1. amorphous HfO2 with 6.7 OH per nm², surface Hf atom (bonded to 7 O, and to F of the adsorbate; 4.4 Å below the adsorbate-free surface's top heavy atom; one of 2 alike) beside reacted ClF3 (split into ClF (with no bond to the surface) and 2 × F (on Hf)), coverage 0.84 per nm²: r2SCAN ΔSCF on r2SCAN+rVV10 geometries (remark: its lab check passed, but had no case like this; one small patch, and a learned potential made the glass; other products may be lower; less sure for a transition metal in a compound) core-level Hf 4f7/2 binding-energy shift (relative to the substrate's own line) 0.11 eV, initial-state part of the Hf 4f7/2 shift (relative to the substrate's own line) 0.07 eV, final-state (screening) part of the Hf 4f7/2 shift (relative to the substrate's own line) 0.04 eV